First-principles data

Task: estimate the r2SCAN ΔSCF result for F on O's site next to Y on Zr's site in HfZrO4 (Pc) (polar orthorhombic phase, Hf and Zr in alternate (001) planes, charge 0, on the O site with 2 Zr at 2.04 to 2.16 Å and 1 Hf at 2.13 Å, atom: Y with 6 O at 2.19 to 2.34 Å and 1 F at 2.20 Å, part of the defect) (remark: such values missed their lab check, which had only other elements).
Answer: core-level Y 3d binding-energy shift (relative to Y on Hf's site at charge -1) 0.48 eV, initial-state part of the Y 3d shift (relative to Y on Hf's site at charge -1) 0.43 eV and final-state (screening) part of the Y 3d shift (relative to Y on Hf's site at charge -1) 0.05 eV

Q: What does r2SCAN ΔSCF give for the La-Y pair (La_Zr–Y_Zr) in m-zirconium oxide (charge 0, atom: Y with 7 O at 2.13 to 2.47 Å, part of the defect) (remark: such values missed their lab check, which had only other elements)?
A: The core-level Y 3d binding-energy shift (relative to Y on Zr's site at charge -1) is 0.48 eV, the initial-state part of the Y 3d shift (relative to Y on Zr's site at charge -1) is 0.46 eV and the final-state (screening) part of the Y 3d shift (relative to Y on Zr's site at charge -1) is 0.02 eV.